DFT results

When the reaction CH3N(C)CH2* + O* → CH3N(C)CH* + OH* on Ru(0001) is calculated with RPBE//rev-vdW-DF2 (remark: not checked against measurements), the reaction energy (each species adsorbed separately) is 0.73 eV.
We ran rev-vdW-DF2//r²SCAN+rVV10 on the reaction BuSH → SBu* + H* (by S-H scission, opening one of the surface's Si-N bonds; BuSH = butanethiol) on (0001) face of beta-Si3N4 carrying 6.0 silicon-hydrogen bonds and 6.0 NH groups per square nanometre (1.50 nm² cell) (remark: not checked against measurements) and found that its reaction energy (from the separated reactants to the adsorbed products) is 0.57 eV.
We ran rev-vdW-DF2//r²SCAN+rVV10 on the reaction N-AlMeCl* + NH2 → N-AlCl(CH2)* + NH3 (hydrogen abstraction by a radical; following N-H* + AlMe2Cl → N-AlMeCl* + CH4; the grafted Al is bonded to one N and one NH2 of the surface) on NH2/H-terminated AlN(10-10) (one NH2 per surface Al, one H per surface N) (0.93 nm² cell) (remark: not checked against measurements) and found that its reaction energy (from the separated reactants to the separated products) is -0.52 eV, its reaction energy (from the separated reactants to the adsorbed products, before desorption) is -0.77 eV and its desorption energy of the gaseous product is 0.25 eV.
When the reaction [C2H3O2]* + MoF6 → F* + [C2H3O2]MoF5 at a full inhibitor layer of acetic acid (bound by AcOH + OH* → C2H3O2* + H2O; 3.4 per nm²) on amorphous SiO2 with 4.1 OH/nm² (1.45 nm² cell) is calculated with r²SCAN+rVV10 (remark: not checked against measurements; one patch of a glass that a learned potential made; the separated products may be too high; the slab has a lower form), the reaction energy (from the separated reactants to the separated products) is -0.19 eV.
When the reaction H* + H* → H2(g) (recombinative desorption) at neighbouring atoms of two dimers in one row (Si-H and Ge-H) on otherwise clean Si(001)-(2×1) surface (2.36 nm² cell) is calculated with rev-vdW-DF2//r²SCAN+rVV10 (remark: not checked against measurements; the reference surface relaxed to a lower form), the reaction energy (to the separated products) is 1.00 eV, the reaction energy (to the adsorbed products, before desorption) is 0.94 eV and the desorption energy of the gaseous product is 0.07 eV.
When the reaction Al(CH3CH(CH2)CH3)2(N(CH3)2)* → Al(CH3CH(CH2)CH3)2* + N(CH3)2* on Al/Sc-terminated Al3Sc(111) is calculated with r²SCAN+rVV10//rev-vdW-DF2 (remark: this method puts whole depositions too far uphill), the reaction energy (each species adsorbed separately) is 0.13 eV.
We ran r²SCAN+rVV10//rev-vdW-DF2 on the CH2CHC(C)O + O → CHCHC(C)O + OH reaction with all species adsorbed on Mo(321) (remark: not checked against measurements) and found that its reaction energy (each species adsorbed separately) is 0.23 eV.
We ran r²SCAN+rVV10//rev-vdW-DF2 on the elementary step Mo(NH)Cl3* → MoCl3* + NH* on the Mo/N termination of β-Mo2N(001) (remark: this method puts whole depositions too far uphill; the program warned about an electronic state) and found that its reaction energy (each species adsorbed separately) is 0.46 eV.
When the reaction Hf(NMe2)4 → C8H23HfN4* + H* (by C-H scission; Hf(NMe2)4 = tetrakis(dimethylamido)hafnium) at a full inhibitor layer of CF3COOH (bound by CF3COOH → C2OF3* + O* + ½ H2; 3.4 per nm²), less one molecule per cell, on W (110), bare (1.48 nm² cell) is calculated with rev-vdW-DF2//r²SCAN+rVV10 (remark: not checked against measurements; a product has no bond to the surface, and might desorb), the reaction energy (from the separated reactants to the adsorbed products) is -1.63 eV.
We ran HSE06-D3(BJ)//r²SCAN+rVV10 on the reaction Hacac → acac* + H* (by O-H scission, opening one of the surface's Si-Si bonds; Hacac = acetylacetone (enol)) on H-capped silicon (100)-(2×1) surface, one H on each atom of the dimers (1.18 nm² cell) (remark: not checked against measurements) and found that its reaction energy (from the separated reactants to the adsorbed products, with the surface annealed) is -0.49 eV.
We ran RPBE//rev-vdW-DF2 on Al(C2H5)2(ads) → Al(C2H5)(ads) + C2H5(ads) on Al-terminated theta-CuAl2(001) (remark: this method puts whole depositions too far uphill) and found that its reaction energy (each species adsorbed separately) is -0.38 eV.
When the surface reaction CH3NCH2_ads → CH2NCH2_ads + H_ads on single-crystal Cu(111) is calculated with RPBE//rev-vdW-DF2 (remark: not checked against measurements), the reaction energy (each species adsorbed separately) is 0.92 eV.
We ran rev-vdW-DF2 on the reaction SiBrCl3* → SiBrCl2* + Cl* on Si-terminated tetragonal WSi2(112) (remark: not checked against measurements) and found that its reaction energy (each species adsorbed separately) is -1.55 eV.
We ran rev-vdW-DF2 on SiCl* + H* → HCl* + Si* on the mixed nickel–silicon-terminated (111) surface of NiSi (remark: not checked against measurements) and found that its reaction energy (each species adsorbed separately) is 1.51 eV.
When the reaction Hf(NMe2)3* → Hf(NMe2)2* + NMe2* (further dissociation; following Hf(NMe2)4 → Hf(NMe2)3* + NMe2*; the grafted Hf is bonded to one N of the surface) on bare TiN film surface, (100) orientation (1.16 nm² cell) is calculated with r²SCAN+rVV10 (remark: not checked against measurements; its electronic state is in doubt), the reaction energy (to the product, at the best site found) is 1.86 eV.
When the reaction Si3H8* + Br* → SiH3SiH2SiH2* + HBr* on Si-terminated C54-TiSi2(111) precovered with 8.8 Br per nm² (1.36 nm² cell) is calculated with RPBE//rev-vdW-DF2 (remark: not checked against measurements; the surface itself rearranges; the layer rearranges into a lower form than its reference; it may split as it lands; an adsorbed state may be short-lived; the layer rearranges into a higher form than its reference, and a lower one may exist; the layer has a lower arrangement that the search missed; the search may have missed a lower arrangement of the layer; may include a further rebuilding of the surface; the layer is metastable), the reaction energy (each species adsorbed separately) is 0.98 eV.
When the surface reaction CH2N_ads → HCN_ads + H_ads on single-crystal Ir(111) is calculated with RPBE//rev-vdW-DF2 (remark: not checked against measurements), the reaction energy (each species adsorbed separately) is 0.27 eV.
When the reaction BC* → B* + C* on Ni-terminated δ-Ni2Si(100) (axes b < a < c) is calculated with RPBE//rev-vdW-DF2 (remark: not checked against measurements), the reaction energy (each species adsorbed separately) is 0.56 eV.
We ran optB88-vdW//r²SCAN+rVV10 on the reaction Hf(NMe2)4 → HfC8H24N4(H)* (in which the surface's O-H bond parts, with what it took from the surface in brackets; Hf(NMe2)4 = tetrakis(dimethylamido)hafnium) at a full inhibitor layer of ethanethiol (bound by EtSH + OH* → C2H5S* + H2O; 3.3 per nm²) on amorphous HfO2 with 6.7 OH/nm² (1.19 nm² cell) (remark: not checked against measurements; one patch of a glass that a learned potential made) and found that its reaction energy (from the separated reactants to the adsorbed products) is -1.63 eV.
When SiHCl_ad → SiH_ad + Cl_ad on PtSi (011) (Si-terminated, axes b < a < c) is calculated with optB88-vdW//rev-vdW-DF2 (remark: not checked against measurements), the reaction energy (each species adsorbed separately) is -0.35 eV.
When *CH3CC → *CH2CC + *H on the Al/Ni-terminated NiAl(110) facet is calculated with RPBE//rev-vdW-DF2 (remark: not checked against measurements), the reaction energy (each species adsorbed separately) is 0.67 eV.
We ran r²SCAN+rVV10//rev-vdW-DF2 on the reaction SiHCl3* → SiHCl2* + Cl* on Si-terminated MnP-type RhSi(011) (axes b < a < c) (remark: not checked against measurements) and found that its reaction energy (each species adsorbed separately) is -1.59 eV.
When the dissociation step *CH2C → *CH2 + *C on the (110) facet of IrAl terminated by both Al and Ir is calculated with r²SCAN+rVV10//rev-vdW-DF2 (remark: not checked against measurements), the reaction energy (each species adsorbed separately) is 1.03 eV.
When the reaction Si-O + HF → Si-F + H-O of one molecule with one Si-O bond in a-Al2SiO5 (mean over 3 typical bonds) is calculated with r²SCAN+rVV10 (remark: this method missed its lab check on reaction energies; a learned potential made the glass; the search is unsure in glasses with a metal; at some sites it includes a lasting rearrangement of the glass), the reaction energy (from the free gas and the empty glass, negative if favourable) is -0.06 eV.
We ran rev-vdW-DF2//r²SCAN+rVV10 on the reaction PH3(g) → PH2* + H* (dissociative adsorption; PH2 goes to the Si atom and H to the P atom) at the two atoms of one dimer (bare Si and bare P) on 2×1-reconstructed clean Si(001) (2.36 nm² cell) (remark: not checked against measurements) and found that its reaction energy (from the separated reactants to the product) is -1.41 eV.
When the surface reaction Ta(CH3)3Cl2(ads) + AlCl2(ads) → Ta(CH3)3Cl(ads) + AlCl3(ads) on Al-terminated Al3Ta(110) is calculated with optB88-vdW//rev-vdW-DF2 (remark: this method puts whole depositions too far uphill; an adsorbed state has a lower form, perhaps behind a barrier), the reaction energy (each species adsorbed separately) is -2.14 eV.
We ran RPBE//rev-vdW-DF2 on the decomposition of adsorbed SiO to O and Si adatoms over cobalt/silicon-terminated CoSi(100) (remark: not checked against measurements) and found that its reaction energy (each species adsorbed separately) is 0.50 eV.
When cyclo[CCH(O)CH2CH2CCHCHCH]* → CCHCHCHCCH2CH2CHO* on Rh(111) is calculated with optB88-vdW//rev-vdW-DF2 (remark: not checked against measurements), the reaction energy (each species adsorbed separately) is -0.03 eV.
When the reaction [C4H9S]* + HfCl4 → Cl* + [C4H9S]HfCl3 at a full inhibitor layer of butanethiol (bound by BuSH + OH* → C4H9S* + H2O; 5.7 per nm²), less one molecule per cell, on wurtzite CoO(0001) with 5.7 bridging OH per nm² (a model of cobalt's native oxide) (1.40 nm² cell) is calculated with optB88-vdW//r²SCAN+rVV10 (remark: not checked against measurements; this method nearly closes the oxide's gap), the reaction energy (from the separated reactants to the separated products) is 1.41 eV.
We ran optB88-vdW//rev-vdW-DF2 on the reaction AlCl* + H* → Al* + HCl* on Co(0001) (remark: this method puts whole depositions too far uphill) and found that its reaction energy (each species adsorbed separately) is 2.26 eV.
We ran HSE06-D3(BJ)//r²SCAN+rVV10 on the reaction Sn (adatom) + Ga (top layer) → Sn (top layer) + Ga (adatom) (an adatom's exchange into the top layer) on clean GaAs(110) (1.35 nm² cell) (remark: not checked against measurements) and found that its reaction energy is -0.12 eV.